DFT results

DFT (LDA) gives yttrium-doped tetragonal Hf₀.₅Zr₀.₅O₂ (space group P42/nmc) with Y on 12.5% of its cation sites and compensating vacancies on 3.12% of its O sites (clamped to the polar phase's (001) plane at +2% biaxial strain, in its own lowest orientation, one quasi-random Hf14Zr14Y4O62 cell) (remark: not checked against measurements; the tetragonal cell is distorted, and is tetragonal only on average) a mean optical permittivity of 5.13. r²SCAN+rVV10 gives monoclinic Hf₀.₅Zr₀.₅O₂ of space group P21/c doped with La (12.5% of cation sites) and Ce (6.25% of cation sites), compensated by vacancies on 3.12% of O sites (stress-free, one quasi-random Hf13Zr13La4Ce2O62 cell) (remark: not checked against measurements) a mean optical permittivity of 4.78. DFT (LDA) predicts that t-phase HfO₂ (space group P42/nmc) with 3.12 cation% Y and 3.12 cation% Ta (stress-free, one quasi-random Hf30YTaO64 cell) (remark: not checked against measurements; the cell is held, and may deform if free) has a mean optical permittivity of 5.23. DFT-PBEsol predicts that magnesium-doped tetragonal HfO₂ (space group P42/nmc) with Mg on 3.12% of its cation sites and compensating vacancies on 1.56% of its O sites (clamped to the polar phase's (111) plane at 0% biaxial strain, in its own lowest orientation, one quasi-random Hf31MgO63 cell) (remark: not checked against measurements; the tetragonal cell is distorted, and is tetragonal only on average) has a mean optical permittivity of 5.06. DFT-r2SCAN predicts that gadolinium-doped tetragonal Hf₀.₅Zr₀.₅O₂ (space group P42/nmc) with Gd on 6.25% of its cation sites and compensating vacancies on 1.56% of its O sites (clamped to the polar phase's (001) plane at 0% biaxial strain, in its own lowest orientation, one quasi-random Hf15Zr15Gd2O63 cell) (remark: not checked against measurements; the tetragonal cell is distorted, and is tetragonal only on average) has a mean optical permittivity of 4.80. r²SCAN+rVV10 predicts that Y,Ga-codoped polar orthorhombic (Pca2_1) ZrO₂ with Y on 3.12% and Ga on 3.12% of the cation sites and compensating vacancies on 1.56% of the O sites (stress-free, one quasi-random Zr30YGaO63 cell) (remark: not checked against measurements) has a mean optical permittivity of 4.98. DFT-r2SCAN predicts that cadmium-doped tetragonal ZrO₂ (space group P42/nmc) with Cd on 3.12% of its cation sites and compensating vacancies on 1.56% of its O sites (stress-free, one quasi-random Zr31CdO63 cell) (remark: not checked against measurements) has a mean optical permittivity of 5.04. DFT-PBEsol gives polar orthorhombic (Pca21) HfO2 with W on 6.25% of the cation sites and compensating vacancies on 3.12% of the cation sites (stress-free, one quasi-random Hf29W2O64 cell) (remark: not checked against measurements) a mean optical permittivity of 5.28. r²SCAN+rVV10 gives (Sc, Ta) co-doped monoclinic Hf₀.₅Zr₀.₅O₂ (P21/c) with 3.12% Sc and 3.12% Ta on the cation sites (stress-free, one quasi-random Hf15Zr15ScTaO64 cell) (remark: not checked against measurements) a mean optical permittivity of 4.76. r²SCAN+rVV10 predicts that tetragonal (P42/nmc) ZrO2 with Se on 6.25% of the anion sites (stress-free, Zr32O60Se4 cell) (remark: not checked against measurements; the tetragonal cell is distorted, and is tetragonal only on average; the cell is held, and may deform if free) has a mean optical permittivity of 5.58. r²SCAN+rVV10 predicts that polar o-ZrO₂ with 18.8% of the cations replaced by Dy and 4.69% of the O sites left vacant as compensation (stress-free, one quasi-random Zr26Dy6O61 cell) (remark: not checked against measurements; the polar phase is strongly distorted; a more distorted form of the stress-free polar phase is lower) has a mean optical permittivity of 4.83. DFT-PBEsol gives polar o-Hf₀.₅Zr₀.₅O₂ co-doped on the cation sublattice with Sc (6.25%) and Ta (6.25%) (stress-free, one quasi-random Hf14Zr14Sc2Ta2O64 cell) (remark: not checked against measurements) a mean optical permittivity of 5.38.